Computed values

transition-state theory on optB88-vdW//r²SCAN+rVV10 predicts that the reaction WF6 → WF5* + F* at a full inhibitor layer of acetylacetone (enol) (bound by Hacac → C5H7O2* + ½ H2; 2.7 per nm²) on clean W(110) (1.48 nm² slab cell, gas phase at 10 Pa) (remark: not checked against measurements; the adsorbed precursor is ionized, so this holds only at about one per cell; the inhibitors move aside, over an unknown barrier; the product can fall back, so it assumes a further step that takes 1 s; the top may be a constrained point on the way into the layer; with estimated vibrations) has a log10 of the net rate per site in s⁻¹ at 250 °C, ignoring competing reactions of -19.9, a log10 of the net rate per site in s⁻¹ at 400 °C, ignoring competing reactions of -18.3 and a log10 of the net rate per site in s⁻¹ at 550 °C, ignoring competing reactions of -17.3.
r²SCAN+rVV10 gives bis(ethylcyclopentadienyl)ruthenium adsorbed on a full inhibitor layer of CF3C2H4SH (bound by CF3C2H4SH → C3H4SF3* + ½ H2; 5.7 per nm²) on clean Ru(0001) (cell footprint 1.57 nm²) (remark: not checked against measurements) an adsorption energy for molecular (undissociated) adsorption, negative if favorable of -0.55 eV.
transition-state theory on optB88-vdW//r²SCAN+rVV10 predicts that the reaction RuO4 → RuO3* + O* at a full inhibitor layer of butyl(dimethylamino)dimethylsilane (bound by SiMe2(nBu)(NMe2) → SiC8H20N* + ½ H2; 1.3 per nm²), less one molecule per cell, on clean Cu(111) (1.48 nm² slab cell, gas phase at 10 Pa) (remark: not checked against measurements; the product can fall back, so it assumes a further step that takes 1 s; with estimated vibrations) has a log10 of the net rate per site in s⁻¹ at 150 °C, ignoring competing reactions of -4.8, a log10 of the net rate per site in s⁻¹ at 250 °C, ignoring competing reactions of -3.7 and a log10 of the net rate per site in s⁻¹ at 350 °C, ignoring competing reactions of -3.0.
r²SCAN+rVV10 gives the reaction O-H* + LaCp3 → O-La(C5H5)2* + CpH (LaCp3 = tris(cyclopentadienyl)lanthanum) at a full inhibitor layer of aniline (bound by aniline + OH* → C6H6N* + H2O; 4.2 per nm²), less one molecule per cell, on amorphous HfO2 surface bearing 6.7 OH groups per nm² (cell footprint 1.19 nm²) (remark: not checked against measurements; a surface atom is drawn up, over an unknown barrier; an unconfirmed saddle; one patch of a glass that a learned potential made) an ETS − E(separated reactants) of 1.06 eV, an activation barrier relative to the adsorbed state of 2.22 eV and an ETS(inhibited) − ETS(uninhibited), each at its best site of 2.19 eV.